Simulation summary

As2Rb2V (Ibam, No. 72), bismuth at the vanadium position (Bi_V), 1 of 6 replaced
functional: DFT-r2SCAN
total magnetization of the cell: 4 μB
largest on-site spin moment: 1.382 μB

CsSb2TlZn2 (P-3m1, No. 164)
functional: DFT-HSE06
cell volume per atom: 33 Å³/atom

HfPt3Se8 (P-3m1, No. 164), neutral vacant selenium site (Va_Se) (site 4 of 4), calculated in a cell of 36 atoms
functional: HSE06+D3(BJ)
density of electronic states g(E) within roughly 0.4 eV on either side of the Fermi level: 0.170 states/eV per atom

Pt5SSe8Te (P3m1, No. 156), neutral vacant platinum site (Va_Pt) (site 5 of 5), 45-atom host supercell, chemical potentials taken from the elemental phases
functional: DFT-r2SCAN
remark: doubtful: it includes the strain energy of another functional's geometry
energy of formation: 2.5 eV

In2Ga2PSb3 (Amm2), neutral Sb-on-P antisite, 32-atom cell
functional: optB88-vdW
calculated highest occupied to lowest unoccupied eigenvalue gap: 0.000 eV

Sb4Ta5 (I4/m, No. 87)
functional: DFT-r2SCAN
formation energy: -0.2 eV per atom

Mn3Fe4 (C2/m), (110) surface, 7.6 Å film
functional: DFT-PBEsol
magnetic moment per atom: 1.6 Bohr magnetons per atom

TaWSe4 (Pmma), neutral Se vacancy (next to 2 Ta and 1 W), 24-atom cell
functional: HISS
remark: doubtful: the average over energy may be far from the value at the Fermi level itself, and can even change the other way
density of electronic states g(E) within roughly 0.4 eV on either side of the Fermi level: 0.112 states/eV per atom

MgS7SeZn7 (P3m1, No. 156), neutral vacant sulfur site (Va_S) (site 7 of 7), 48-atom host supercell, chemical potentials taken from the elemental phases
functional: DFT-HSE06
remark: doubtful: it includes the strain energy of another functional's geometry
energy of formation: 4.0 eV

Hg4Mg4SSeTe6 (Cm, No. 8)
functional: HISS
calculated VBM–CBM gap: 0.6 eV

HfMoAs (P31m)
functional: WC
density of electronic states g(E) within roughly 0.4 eV on either side of the Fermi level: 0.438 states/eV per atom

Ga2Se5 (C2/m), sheet, 1 layer
functional: r²SCAN+D3(BJ)
formation energy: -0.4 eV per atom

CrTe4Ti2, (110)-oriented slab, slab thickness of about 7 Å, surface indexed in the ordered cell
functional: DFT-PBEsol
density of electronic states g(E) within roughly 0.2 eV on either side of the Fermi level: 0.685 states/eV per atom
spin polarisation in the vicinity of the Fermi level: -14.99 %
largest on-site spin moment: 3.349 μB

9R Li (R-3m), (0001) surface, 5.0 Å film
functional: r²SCAN+D4
remark: doubtful: it includes the strain energy of another functional's geometry
surface energy per unit area: 0.5 J/m2

GaIn3N5Sc (R3m, No. 160)
functional: DFT-PBEsol
bulk modulus: 145 GPa

B11 TiAu (P4/nmm), Ag substituting for Au, 1 in 16
functional: MS0
remark: doubtful: it includes the strain energy of another functional's geometry
substitutional energy: 0.8 eV

CdS3Te2Zn4(010) slab (Imm2, No. 44), 8.1 Å thick film
functional: r²SCAN+D3(BJ)-ATM
surface energy per unit area: 0.5 J/m2

WMoSe2Te2 (P-3m1), Nb substituting for W, 1 in 6
functional: RS-DDH
remark: doubtful
total magnetization of the cell: 0.500 μB
largest on-site spin moment: 0.109 μB

ordered PbS0.75Se0.25(100) slab (Pmmn, No. 59), 10.5 Å thick film
functional: HSE12
electron affinity (EA): 4.1 eV

Rh4Sc2SnZn (R-3m, No. 166), lithium at the zinc position (Li_Zn), 1 of 4 replaced
functional: DFT-HSE06
density of electronic states g(E) within roughly 0.4 eV on either side of the Fermi level: 0.148 states/eV per atom

GeSbV, (100)-oriented slab, slab thickness of about 7 Å, surface indexed in the ordered cell
functional: DFT (LDA)
density of electronic states g(E) within roughly 0.2 eV on either side of the Fermi level: 0.778 states/eV per atom
spin polarisation in the vicinity of the Fermi level: 4.89 %
largest on-site spin moment: 1.183 μB

In2LiPt (Fm-3m, No. 225), neutral vacant platinum site (Va_Pt), calculated in a cell of 32 atoms
functional: DFT-r2SCAN
average outward breathing displacement of the defect's nearest neighbours: -0.083 angstrom
maximum change in position of a host atom: 0.083 angstrom

BaGa2Mg5 (Immm, No. 71)
functional: DFT-HSE06
density of electronic states g(E) within roughly 0.4 eV on either side of the Fermi level: 0.340 states/eV per atom

InO3Sb (R-3, No. 148), free-standing 2D crystal, 1L
functional: DFT-r2SCAN
directionally averaged hole effective mass (harmonic mean): 1.925 m_0

Fe2RbTe3 (Cmcm, No. 63), neutral vacant rubidium site (Va_Rb), calculated in a cell of 24 atoms
functional: DFT-r2SCAN
density of electronic states g(E) within roughly 0.4 eV on either side of the Fermi level: 0.428 states/eV per atom
total magnetization of the cell: 0.001 μB
largest on-site spin moment: 2.873 μB

Pd14CuBi (Amm2), neutral Bi-on-Pd antisite (site 7 of 7), 32-atom cell
functional: r²SCAN+SOC
density of electronic states g(E) within roughly 0.4 eV on either side of the Fermi level: 1.109 states/eV per atom

HfMoSe8Sn2, bismuth at the tin position (Bi_Sn) in a sheet, 1 of 6 replaced
functional: DFT-HSE06
remark: doubtful: a reported test of magnetic order or of stability may not show what is said of it
density of electronic states g(E) within roughly 0.4 eV on either side of the Fermi level: 0.149 states/eV per atom

S2Se4Sn2Ti (Cm, No. 8), bismuth at the selenium position (Bi_Se) (site 1 of 4), 1 of 12 replaced
functional: r²SCAN+D3(BJ)
substitutional energy: 1.0 eV

YZnSn2 (P4/nmm)
functional: r²SCAN+SOC
density of electronic states g(E) within roughly 0.2 eV on either side of the Fermi level: 0.369 states/eV per atom

Pt3Si (C2/m), (010) surface, 3.9 Å film
functional: r²SCAN+SOC
vacuum work function: 5.1 eV

CrZn4(110) slab (I4/m, No. 87), 8.4 Å thick film
functional: DFT-PBEsol
surface energy per unit area: 1.1 J/m2

GeLa2O9Zr2 (C2/m, No. 12), sulfur at the oxygen position (S_O) (site 7 of 7), 1 of 18 replaced
functional: AM05
remark: doubtful: it includes the strain energy of another functional's geometry
substitutional energy: 3.2 eV